Simulation summary

We ran RPBE on monoclinic MgBaF2I2 (Cm, no. 8) (remark: doubtful) and found that its reciprocal of the direction-averaged inverse hole effective mass is 1.274 mₑ.
We ran PBE+D3 on rhombohedral LiHAs2O6 (R32, no. 155) and found that its reciprocal of the direction-averaged inverse hole effective mass is 0.324 mₑ.
We ran PBE on orthorhombic NbTaO5 (Pmc2_1, no. 26) ((010)-plane biaxial strain: +3%, cell clamped out of plane) (remark: doubtful) and found that its reciprocal of the direction-averaged inverse hole effective mass is 5.446 mₑ.
We ran rev-vdW-DF2 on tetragonal SnMgO2 (P4/nmm, no. 129) and found that its reciprocal of the direction-averaged inverse hole effective mass is 0.723 mₑ.
When monoclinic ordered W0.25Mo0.75S0.75Te1.25 (Pm, no. 6) (under 2 GPa) is calculated with GLLB-SC, the reciprocal of the direction-averaged inverse hole effective mass is 2.249 mₑ.
We ran r2SCAN on rhombohedral ZrIn2PbO6 (R32, no. 155) and found that its reciprocal of the direction-averaged inverse hole effective mass is 2.046 mₑ.
We ran r2SCAN on beta-NaS (P6_3/mmc, no. 194) and found that its reciprocal of the direction-averaged inverse hole effective mass is 1.021 mₑ.
We ran LAK on rhombohedral ordered Sn0.5Ge0.25Si0.25O2 (R3m, no. 160) (remark: doubtful) and found that its reciprocal of the direction-averaged inverse hole effective mass is 2.834 mₑ.
We ran PBE on GeSc4Te7 (P-3m1) and found that its reciprocal of the direction-averaged inverse hole effective mass is 0.388 mₑ.
When rhombohedral AlSc3O6 (R-3, no. 148) is calculated with LDA, the reciprocal of the direction-averaged inverse hole effective mass is 2.458 mₑ.
We ran LDA on monoclinic ordered Sn0.25Ge0.75Se0.75Te0.25 (Pm, no. 6) and found that its reciprocal of the direction-averaged inverse hole effective mass is 0.346 mₑ.
When orthorhombic ordered Ba0.5Sr0.5ZrO3 (Pmm2, no. 25) (+0.75% (001) biaxial strain) is calculated with PBEsol (remark: doubtful), the reciprocal of the direction-averaged inverse hole effective mass is 1.281 mₑ.
We ran mBJ on monoclinic Cd2MgSe3 (P2_1, no. 4) (+1% strain along [010], no Poisson relaxation) and found that its reciprocal of the direction-averaged inverse hole effective mass is 0.594 mₑ.
We ran revPBE on a free-standing 2D crystal of InBiSeTe2 and found that its reciprocal of the direction-averaged inverse hole effective mass is 0.259 mₑ.
We ran PBE on rhombohedral ordered ScAl0.5Ga0.5O3 (R3, no. 146) (+2.4% (0001) biaxial strain) and found that its reciprocal of the direction-averaged inverse hole effective mass is 0.984 mₑ, its strain-induced change in total energy is 14.50 meV/atom and its direction-averaged in-plane stress σ_ip (positive for tension) is 9.322 GPa.
When monoclinic Al2Ga3ScN6 (Cm, no. 8) is calculated with optB88-vdW (remark: doubtful), the reciprocal of the direction-averaged inverse hole effective mass is 0.692 mₑ.
We ran PBE on LaLuO3 (P3m1) and found that its reciprocal of the direction-averaged inverse hole effective mass is 1.126 mₑ.
When orthorhombic ordered CsCl0.6Br0.4 (Cmmm, no. 65) is calculated with vdW-DF-cx, the reciprocal of the direction-averaged inverse hole effective mass is 1.259 mₑ.
We ran PBEsol on CsBSe3 (P21/c) (-3% uniaxial strain along [010], other dimensions held) (remark: doubtful) and found that its reciprocal of the direction-averaged inverse hole effective mass is 1.114 mₑ.
When Zr2La2O7 pyrochlore (+4.5% strain along [001], no Poisson relaxation) is calculated with PBE (remark: doubtful), the reciprocal of the direction-averaged inverse hole effective mass is 0.820 mₑ.
We ran LDA on rhombohedral HfBi2PbO6 (R3, no. 146) and found that its reciprocal of the direction-averaged inverse hole effective mass is 0.846 mₑ.
When 8H-SiC (P63mc) (+1.6% biaxial strain in the (0001) plane, other dimensions held) is calculated with PBE+D3, the reciprocal of the direction-averaged inverse hole effective mass is 0.504 mₑ. When SiC (6H, P63mc) is measured, the hole mass is 1 m_e (p-type, Hall measurements).
When orthorhombic ordered Ge0.125Si0.875 (Pmm2, no. 25) (+4.5% shear, axes [100] and [010]) is calculated with PBE (remark: doubtful: the gap is so narrow that the bands may be inverted), the reciprocal of the direction-averaged inverse hole effective mass is 0.197 mₑ.
We ran PW91 on a free-standing 2D crystal of BiSb3S6 and found that its reciprocal of the direction-averaged inverse hole effective mass is 0.728 mₑ.
When hexagonal NaK5S3 (P-62m, no. 189) is calculated with r2SCAN (remark: doubtful), the reciprocal of the direction-averaged inverse hole effective mass is 0.988 mₑ.
We ran PBEsol on monoclinic ordered Sc0.6In0.2Ga0.2N (Cm, no. 8) and found that its reciprocal of the direction-averaged inverse hole effective mass is 0.483 mₑ.
When cubic Co4ScLiSe8 (F-43m, no. 216) is calculated with PBEsol (remark: doubtful), the reciprocal of the direction-averaged inverse hole effective mass is 1.716 mₑ.
When tetragonal ordered Ge0.5Si2.5N4 (I-4, no. 82) is calculated with LDA (remark: doubtful), the reciprocal of the direction-averaged inverse hole effective mass is 1.372 mₑ.
When monoclinic Al2GaBN4 (Pm, no. 6) is calculated with PBE, the reciprocal of the direction-averaged inverse hole effective mass is 0.691 mₑ.
We ran PBE on a free-standing 2D crystal of HfS2 (biaxially strained in plane by +0.75%) and found that its reciprocal of the direction-averaged inverse hole effective mass is 0.263 mₑ, its strain-induced change in total energy is 1.147 meV/atom and its avg. in-plane σ_2D (tension > 0) is 0.695 N/m.
We ran PBEsol on monoclinic MgH2TeO5 (C2/c, no. 15) and found that its reciprocal of the direction-averaged inverse hole effective mass is 2.682 mₑ, its Hill shear modulus is 24.13 GPa, its Young's modulus E in the Hill approximation is 60.57 GPa, its Poisson's ratio from the Hill-averaged bulk and shear moduli is 0.255 and its longitudinal sound velocity v_l (polycrystalline) is 4.481 km s⁻¹.
When rhombohedral Ga2BN3 (R3, no. 146) is calculated with AM05, the reciprocal of the direction-averaged inverse hole effective mass is 0.604 mₑ.